DFT (r2SCAN) run on zinc-blende GaAs (F-43m), vacancy of As, charge -1 (remark: such values missed their lab check, which had only other elements; one k-point can split like atoms by about 0.3 eV) finished: Ga 2p initial-state CLS (binding-energy scale, perfect-crystal reference) of one atom at a distance of 2.0 Å from the defect centre = 0.16 eV, Ga 2p core-electron binding energy shift ΔCEBE referenced to defect-free bulk (initial-state model, mean of 3 atoms at a distance of 2.1 Å from the defect centre) = 0.09 eV, Ga 2p core-electron binding energy shift ΔCEBE referenced to defect-free bulk (initial-state model, mean of 4 atoms at a distance of 4.8 Å from the defect centre) = -0.36 eV
DFT (r2SCAN) run on wurtzite GaN (P63mc), Hf on Ga's site, charge +1 (remark: such values missed their lab check, which had only other elements) finished: Ga 2p core-electron binding energy shift ΔCEBE referenced to defect-free bulk (initial-state model, mean of 9 atoms at a distance of 3.2 Å from the defect centre) = 0.48 eV, Ga 2p core-electron binding energy shift ΔCEBE referenced to defect-free bulk (initial-state model, mean of 3 atoms at a distance of 3.3 Å from the defect centre) = 0.49 eV
DFT (r2SCAN) run on β-Ga2O3 (C2/m), N on O's site, charge +1, on the O site with 3 Ga at 1.84 to 1.94 Å (remark: such values missed their lab check, which had only other elements) finished: gallium 2p initial-state core-level shift (CLS) in binding energy with respect to the pristine crystal, for the one atom with the lower value among 2 inequivalent types 2.0 Å from the center of the defect = 0.37 eV, initial-state ΔE_B(Ga 2p) w.r.t. perfect crystal (avg. of 2 atoms at r = 2.0 Å from defect center, higher-valued of 2 site types at this r) = 0.54 eV, Ga 2p core-electron binding energy shift ΔCEBE referenced to defect-free bulk (initial-state model, mean of 2 atoms at a distance of 2.9 Å from the defect centre) = 0.91 eV, Ga 2p initial-state CLS (binding-energy scale, perfect-crystal reference) of one atom at a distance of 3.1 Å from the defect centre = 0.65 eV
DFT (r2SCAN) run on InGaZnO4 (#10), pair made of fluorine at an interstitial site and fluorine at an interstitial site, row-ordered Ga/Zn, charge state -2, at the O site coordinated by 2 Ga (1.90 Å) and 2 Zn (1.99–2.34 Å) (remark: such values missed their lab check, which had only other elements) finished: gallium 2p initial-state core-level shift (CLS) in binding energy with respect to the pristine crystal, for the one atom with the lower value among 2 inequivalent types 2.1 Å from the center of the defect = -1.07 eV, initial-state Ga 2p core-level shift (CLS, binding-energy scale) from pristine bulk for one atom in the shell 2.1 Å from the defect center, higher in value of the shell's 2 site classes = -0.89 eV, Zn 2p initial-state CLS (binding-energy scale, perfect-crystal reference) of one atom at a distance of 2.1 Å from the defect centre = -1.37 eV, Zn 2p initial-state CLS (binding-energy scale, perfect-crystal reference) of one atom at a distance of 2.2 Å from the defect centre = -0.93 eV, Zn 2p initial-state CLS (binding-energy scale, perfect-crystal reference) of one atom at a distance of 3.6 Å from the defect centre = -0.52 eV, Zn 2p initial-state CLS (binding-energy scale, perfect-crystal reference) of one atom at a distance of 3.7 Å from the defect centre = -0.80 eV